{"formula": "gas-phase protonolysis CpIr(cod) + HCOOH → Ir(HCOO)(cod) + CpH", "case": "cod: 1,5-cyclooctadiene", "xc": "ωB97X-D3(BJ)", "new Ir–O bond length in the first product [Å]": 2.15, "Ir–O Mayer bond order in the first product (new bond)": 0.79, "first product's Hirshfeld charge on iridium [e]": 0.23, "distance between the newly bonded H and C atoms in the second product [Å]": 1.11, "BO_Mayer(H–C) of the new bond in product 2": 0.92}
{"formula": "the gas-phase oxygen transfer IrCl3 + N2O → IrOCl3 + N2", "xc": "ωB97X-D3(BJ)", "new Ir–O bond length in the first product [Å]": 1.66, "Ir–O Mayer bond order in the first product (new bond)": 1.86, "first product's Hirshfeld charge on iridium [e]": 0.51}